According to r²SCAN, Y4ScSe4 (I4/m) has an E_form of -1.73 eV atom⁻¹.

According to GGA-PBEsol, the point defect Ga_Co (next to 8 Co) in Fe3Co5 (R-3m) (sublattice concentration 1/20) (remark: doubtful) has a net spin magnetisation per cell of 64.02 μ_B.

At the GGA-PBEsol level, the point defect Cd_In (11-fold site) in Sc3Ni2In4 (P-6) (sublattice concentration 1/12) shows a substitution energy of 0.15 eV.

At the MS-B86bl level, rock-salt InAs (Fm-3m) shows a density of electronic states g(E) within roughly 0.4 eV on either side of the Fermi level of 0.518 states/eV per atom.

At the GGA-PBEsol level, Ag4Ge2S4TeSe (Cm) (remark: doubtful) shows a directionally averaged hole effective mass (harmonic mean) of 0.159 m0.

According to SG4, the (11-20) surface of Ag3Al (R-3m) (5.8 Å thick film) (remark: doubtful: it includes the strain energy of another functional's geometry) has a specific surface energy of 1.17 J/m^2.

According to rVV10+U, the (10-10) surface of alpha-UO3 (P-3m1) (19.5 Å thick film) has an E_vac − E_VBM of 7.57 eV.

According to GGA-PBEsol, the (100) surface of CaCo4In6 (I-42m) (9.9 Å thick film) has a specific surface energy of 1.30 J/m^2.

At the r2SCAN+D3(BJ)-ATM level, the neutral point defect Li_i in NbVI6 (P-31m) (24-atom supercell) shows a max. atomic spin moment m_s of 2.576 μ_B.

According to r2SCAN+rVV10, ordered Sr0.5Ca0.5Ni2F6 (C2/m) has a net magnetic moment μ of 0.44 μ_B/atom.

According to GAM, a neutral Te vacancy (site 4 of 9) in a sheet of Hf4ZrSTe9 (30-atom cell) (remark: doubtful) has an E_vac − E_F of 4.41 eV.

According to r2SCAN+SOC, LiTaRuSi (F-43m) has an E_form of -0.54 eV atom⁻¹.

At the PBEsol+DMFT level, ordered WVSTe2.5Se0.5 (Cm) shows a maximum dynamically screened moment of a d shell in the paramagnetic state of 0.363 μ_B, a largest instantaneous d-electron local moment of 1.888 μ_B and a quasi-particle mass in units of the bare band mass of 1.197.

At the HISS level, the point defect Br_P in chalcopyrite MgSiP2 (I-42d) (sublattice concentration 1/32) shows a computed largest eigenvalue gap in the neighborhood of the Fermi level of 1.849 eV and a computed E_gap (HOMO-LUMO) of 0.382 eV. Measurements on undoped MgSiP2 (chalcopyrite, I-42d) find a band gap of 2.03 eV.

According to GGA-PBEsol, the point defect Ge_Si in Sr2RuRhSi2 (P-4m2) (12.5% Ge doping) has a unit-cell edge length a of 4.180 Å, a c-axis lattice parameter of 7.782 Å, an average bond length at the dopant site (4 nearest neighbors) of 2.479 Å and a ΔV/V (per-atom volumes) of 0.515 %.

At the GGA-PBEsol level, the (11-20) surface of ordered Sn0.2Ge0.8S0.8Te0.2 (R3m) (5.8 Å thick film) shows a mean nearest-neighbour distance of 2.428 Å, a separation of the film's two opposite outermost atomic planes of 4.279 Å and a shortest interatomic distance of 2.203 Å.

According to LDA, a neutral Te vacancy (site 3 of 5) in Ge8SSe2Te5 (P1) (48-atom cell, from the pure elements) (remark: doubtful: it includes the strain energy of another functional's geometry) has a ΔE_f of 2.57 eV.

According to GGA-PBEsol, the neutral point defect Vac_Al (next to 4 As) in Al5As3Se3 (Pm) (33-atom supercell) has a computed largest eigenvalue gap in the neighborhood of the Fermi level of 1.083 eV and a computed E_gap (HOMO-LUMO) of 0.000 eV.

At the GGA-PBEsol level, Zr3VMo2Ge4 (Amm2) shows a mean atomic volume of 16.7 Å³/atom.

At the r²SCAN level, Pd2PtF9 (P321) shows a density of electronic states g(E) within roughly 0.4 eV on either side of the Fermi level of 0.320 states/eV per atom.

At the HISS level, MgRh2In (P4/mmm) shows a density of electronic states g(E) within roughly 0.4 eV on either side of the Fermi level of 0.258 states/eV per atom.

At the GGA-PBEsol level, the (11-20) surface of SrAg2Zn (R3m) (4.5 Å film) shows a specific surface energy of 0.78 J/m^2.

At the r²SCAN level, the neutral point defect Sn_Cr in CrSnO2 (P6_3/mmc) (32 atoms per supercell, pure elements as reference) shows a ΔE_f of 2.66 eV.

At the r²SCAN level, a neutral Co vacancy (site 6 of 7) in Co7NiB8 (Pm) (32-atom cell) shows a density of electronic states g(E) within roughly 0.4 eV on either side of the Fermi level of 0.352 states/eV per atom.